ScPd (space group Pm-3m), (111) surface by DFT (PBEsol) -> surface energy σ 1.54 J/m²
Pd2Pt3 (space group I4/mmm), (102) surface by DFT (r2SCAN) -> surface energy σ 1.82 J/m²
As$_{2}$Te$_{2}$S (space group C2/m), (201)-oriented surface by r²SCAN+rVV10 -> surface energy σ 0.21 J/m²
Mg$_{2}$Ag$_{5}$Sn (space group Pbam), (010)-oriented surface by DFT (r2SCAN) -> surface energy σ 0.79 J/m²
CaAg5In (space group Pnma), (301) surface by DFT (r2SCAN) -> surface energy σ 0.86 J/m²
Hf$_{3}$Zr$_{6}$N (space group Cmc2$_{1}$), (100)-oriented surface by DFT (r2SCAN) -> surface energy σ 1.80 J/m²
Ca$_{8}$Mg$_{8}$SiO$_{4}$(AsO$_{4}$)$_{7}$F$_{8}$ (space group C2), (001)-oriented surface by DFT (r2SCAN) -> surface energy σ 0.95 J/m²
Au$_{2}$SnSe$_{3}$ (space group Cc), (111)-oriented surface by r²SCAN+rVV10 (remark: may be polar) -> surface energy σ 0.35 J/m²